Computed values

When the (011) surface of CaPd3P in Aea2 (ending in P over CaPd) is calculated with DFT-r2SCAN, the electron work function is 3.70 eV. We ran r²SCAN with HSE06 band edges on the Va_{O} defect in BiBa2SbO6 in R-3 (under the most favorable growth conditions for the defect) and found that its formation energy for E_F in the middle of the band gap is 1.30 eV. When the (0001) face of tin triphosphide in R-3m (Sn-terminated, with 3 P beneath) is calculated with DFT-r2SCAN, the electron work function is 4.68 eV. When a disordered solid solution of CaMoxFe1−xO3 (x = 0.25) in Pnma is calculated with DFT-HSE06, the computed E_gap is 1.16 eV.